YAsS in Pnma
functional: r2SCAN meta-GGA
L* value: 73
CIELAB a*: 2
b* (CIELAB color): 8
C* value in CIELAB color space: 9

Fe7PtN2 in Fm-3m
functional: r2SCAN meta-GGA
L* value: 76
CIELAB a*: -1
b* (CIELAB color): 2
C* value in CIELAB color space: 2

Sr2RhSn2 in C2/m
functional: r2SCAN meta-GGA
L* value: 73
CIELAB a*: 0.00
b* (CIELAB color): 3
C* value in CIELAB color space: 3

BaSr2Sn6 in P6/mmm
functional: r2SCAN meta-GGA
L* value: 77
CIELAB a*: 1
b* (CIELAB color): 7
C* value in CIELAB color space: 8

ScZr2NiAu2Al3 in Amm2
functional: r2SCAN meta-GGA
L* value: 77
CIELAB a*: 1
b* (CIELAB color): 1
C* value in CIELAB color space: 2

YMg2Si2 in I4/mmm
functional: r2SCAN meta-GGA
L* value: 76
CIELAB a*: 0.00
b* (CIELAB color): 1
C* value in CIELAB color space: 1

Ba2CaTe2 in P4/mbm
functional: r²SCAN+rVV10
L* value: 50
CIELAB a*: 12
b* (CIELAB color): -1
C* value in CIELAB color space: 12

CaIrGa6 in P4/mmm
functional: r2SCAN meta-GGA
L* value: 78
CIELAB a*: 2
b* (CIELAB color): 0.00
C* value in CIELAB color space: 2